Simulation summary

Task: estimate the DFT-r2SCAN result for LaAgAl4Ge2 in R-3m, #166.
Answer: volume-normalized absorption cross section of a small nanosphere in water (400–700 nm) 11 μm²/μm³ and volume-normalized absorption cross section of a small nanosphere in water (700–1350 nm) 4.8 μm²/μm³

Q: What does DFT-r2SCAN give for TiFeCo2Ir2Al2 in P-4m2, #115?
A: The volume-normalized absorption cross section of a small nanosphere in water (400–700 nm) is 7.7 μm²/μm³ and the volume-normalized absorption cross section of a small nanosphere in water (700–1350 nm) is 3.0 μm²/μm³.

Q: What does r2SCAN+rVV10 give for SrInBi4 in Cmcm, #63?
A: The volume-normalized absorption cross section of a small nanosphere in water (400–700 nm) is 15 μm²/μm³ and the volume-normalized absorption cross section of a small nanosphere in water (700–1350 nm) is 3.2 μm²/μm³.

Task: estimate the DFT-r2SCAN result for Ta4WMo3 in Pmmm.
Answer: volume-normalized absorption cross section of a small nanosphere in water (400–700 nm) 14 μm²/μm³ and volume-normalized absorption cross section of a small nanosphere in water (700–1350 nm) 4.2 μm²/μm³

Q: What does DFT-r2SCAN give for Sc4MgPd2Zn in R-3m, #166?
A: The volume-normalized absorption cross section of a small nanosphere in water (400–700 nm) is 23 μm²/μm³ and the volume-normalized absorption cross section of a small nanosphere in water (700–1350 nm) is 9.7 μm²/μm³.

Task: estimate the DFT-r2SCAN result for MoAl12 in Im-3, #204.
Answer: volume-normalized absorption cross section of a small nanosphere in water (400–700 nm) 7.0 μm²/μm³ and volume-normalized absorption cross section of a small nanosphere in water (700–1350 nm) 2.3 μm²/μm³

Q: What does DFT-r2SCAN give for Sc3PdGaAl2Ge2 in Amm2, #38?
A: The volume-normalized absorption cross section of a small nanosphere in water (400–700 nm) is 12 μm²/μm³ and the volume-normalized absorption cross section of a small nanosphere in water (700–1350 nm) is 4.4 μm²/μm³.

Task: estimate the DFT-r2SCAN result for Sc2MoRh9 in P4/mmm, #123.
Answer: volume-normalized absorption cross section of a small nanosphere in water (400–700 nm) 9.5 μm²/μm³ and volume-normalized absorption cross section of a small nanosphere in water (700–1350 nm) 2.6 μm²/μm³

Task: estimate the DFT-r2SCAN result for YPd3Pt2 in R-3m, #166.
Answer: volume-normalized absorption cross section of a small nanosphere in water (400–700 nm) 18 μm²/μm³ and volume-normalized absorption cross section of a small nanosphere in water (700–1350 nm) 4.9 μm²/μm³

Task: estimate the DFT-r2SCAN result for Y2Pd6Ge in P-3m1, #164.
Answer: volume-normalized absorption cross section of a small nanosphere in water (400–700 nm) 16 μm²/μm³ and volume-normalized absorption cross section of a small nanosphere in water (700–1350 nm) 4.8 μm²/μm³

Task: estimate the DFT-r2SCAN result for Pd7Au5 in C2/m, #12.
Answer: volume-normalized absorption cross section of a small nanosphere in water (400–700 nm) 19 μm²/μm³ and volume-normalized absorption cross section of a small nanosphere in water (700–1350 nm) 4.6 μm²/μm³

Task: estimate the DFT-r2SCAN result for VMn5Al4 in P4/mmm, #123.
Answer: volume-normalized absorption cross section of a small nanosphere in water (400–700 nm) 14 μm²/μm³ and volume-normalized absorption cross section of a small nanosphere in water (700–1350 nm) 6.8 μm²/μm³

Q: What does DFT-r2SCAN give for Sr2Mg3Au2 in C2/m, #12?
A: The volume-normalized absorption cross section of a small nanosphere in water (400–700 nm) is 26 μm²/μm³ and the volume-normalized absorption cross section of a small nanosphere in water (700–1350 nm) is 5.3 μm²/μm³.

Task: estimate the r2SCAN+rVV10 result for Sb16S3 in R-3m.
Answer: volume-normalized absorption cross section of a small nanosphere in water (400–700 nm) 7.8 μm²/μm³ and volume-normalized absorption cross section of a small nanosphere in water (700–1350 nm) 2.5 μm²/μm³

Q: What does DFT-r2SCAN give for Zr4AuC2Sb in P-6m2, #187?
A: The volume-normalized absorption cross section of a small nanosphere in water (400–700 nm) is 17 μm²/μm³ and the volume-normalized absorption cross section of a small nanosphere in water (700–1350 nm) is 6.1 μm²/μm³.

Q: What does DFT-r2SCAN give for VCoB2 in Pnma, #62?
A: The volume-normalized absorption cross section of a small nanosphere in water (400–700 nm) is 14 μm²/μm³ and the volume-normalized absorption cross section of a small nanosphere in water (700–1350 nm) is 4.5 μm²/μm³.

Task: estimate the DFT-r2SCAN result for Hf2MoNi in P4/mmm, #123.
Answer: volume-normalized absorption cross section of a small nanosphere in water (400–700 nm) 14 μm²/μm³ and volume-normalized absorption cross section of a small nanosphere in water (700–1350 nm) 5.1 μm²/μm³

Task: estimate the DFT-r2SCAN result for Ca4RhCu in C2/c, #15.
Answer: volume-normalized absorption cross section of a small nanosphere in water (400–700 nm) 37 μm²/μm³ and volume-normalized absorption cross section of a small nanosphere in water (700–1350 nm) 6.4 μm²/μm³

Task: estimate the DFT-r2SCAN result for Sc5CuAg4 in P4/mmm.
Answer: volume-normalized absorption cross section of a small nanosphere in water (400–700 nm) 27 μm²/μm³ and volume-normalized absorption cross section of a small nanosphere in water (700–1350 nm) 10 μm²/μm³

Task: estimate the DFT-r2SCAN result for La2Ir12P7 in P-6, #174.
Answer: volume-normalized absorption cross section of a small nanosphere in water (400–700 nm) 11 μm²/μm³ and volume-normalized absorption cross section of a small nanosphere in water (700–1350 nm) 4.3 μm²/μm³

Task: estimate the DFT-r2SCAN result for Rb3Au7 in Cmmm.
Answer: volume-normalized absorption cross section of a small nanosphere in water (400–700 nm) 18 μm²/μm³ and volume-normalized absorption cross section of a small nanosphere in water (700–1350 nm) 12 μm²/μm³

Task: estimate the DFT-r2SCAN result for FrZn3F9 in P6/mmm.
Answer: volume-normalized absorption cross section of a small nanosphere in water (400–700 nm) 15 μm²/μm³ and volume-normalized absorption cross section of a small nanosphere in water (700–1350 nm) 45 μm²/μm³

Task: estimate the DFT-r2SCAN result for Ag2In8Ga in C2/m, #12.
Answer: volume-normalized absorption cross section of a small nanosphere in water (400–700 nm) 6.1 μm²/μm³ and volume-normalized absorption cross section of a small nanosphere in water (700–1350 nm) 1.4 μm²/μm³

Task: estimate the DFT-r2SCAN result for SrYPd2 in P4/mmm, #123.
Answer: volume-normalized absorption cross section of a small nanosphere in water (400–700 nm) 31 μm²/μm³ and volume-normalized absorption cross section of a small nanosphere in water (700–1350 nm) 7.0 μm²/μm³

Task: estimate the DFT-r2SCAN result for Y3Mg9Rh2 in Immm, #71.
Answer: volume-normalized absorption cross section of a small nanosphere in water (400–700 nm) 24 μm²/μm³ and volume-normalized absorption cross section of a small nanosphere in water (700–1350 nm) 5.2 μm²/μm³

Q: What does DFT-r2SCAN give for Mg12IrIn6 in R-3?
A: The volume-normalized absorption cross section of a small nanosphere in water (400–700 nm) is 9.7 μm²/μm³ and the volume-normalized absorption cross section of a small nanosphere in water (700–1350 nm) is 2.1 μm²/μm³.

Q: What does DFT-r2SCAN give for RuRh2Pd2 in P-3m1, #164?
A: The volume-normalized absorption cross section of a small nanosphere in water (400–700 nm) is 7.5 μm²/μm³ and the volume-normalized absorption cross section of a small nanosphere in water (700–1350 nm) is 1.5 μm²/μm³.

Task: estimate the DFT-r2SCAN result for RbNaN4 in I41/amd, #141.
Answer: volume-normalized absorption cross section of a small nanosphere in water (400–700 nm) 1.7 μm²/μm³ and volume-normalized absorption cross section of a small nanosphere in water (700–1350 nm) 55 μm²/μm³

Task: estimate the DFT-r2SCAN result for CaUP2 in R-3m, #166.
Answer: volume-normalized absorption cross section of a small nanosphere in water (400–700 nm) 11 μm²/μm³ and volume-normalized absorption cross section of a small nanosphere in water (700–1350 nm) 2.9 μm²/μm³

Task: estimate the DFT-r2SCAN result for YAu2Zn4 in Cmmm.
Answer: volume-normalized absorption cross section of a small nanosphere in water (400–700 nm) 16 μm²/μm³ and volume-normalized absorption cross section of a small nanosphere in water (700–1350 nm) 3.4 μm²/μm³

Q: What does DFT-r2SCAN give for MgPd6Au2 in C2/m, #12?
A: The volume-normalized absorption cross section of a small nanosphere in water (400–700 nm) is 19 μm²/μm³ and the volume-normalized absorption cross section of a small nanosphere in water (700–1350 nm) is 4.1 μm²/μm³.

Task: estimate the DFT-r2SCAN result for IrPt4 in I4/m, #87.
Answer: volume-normalized absorption cross section of a small nanosphere in water (400–700 nm) 8.8 μm²/μm³ and volume-normalized absorption cross section of a small nanosphere in water (700–1350 nm) 1.6 μm²/μm³